Computed values

Task: estimate the rev-vdW-DF2 result for dissociation of adsorbed SiHBr3 into SiHBr2* and Br* on Si-terminated Mo3Si(110) (remark: it probably has a faster way to split; DFT didn't follow the whole path).
Answer: Br-Si distance in the transition state (breaking bond) 2.21 Å, magnitude of the transition state's imaginary frequency (rigid slab) 34 cm-1, net Bader charge on the adsorbate in the transition state -0.08 e and zero-point correction to the forward barrier -0.03 eV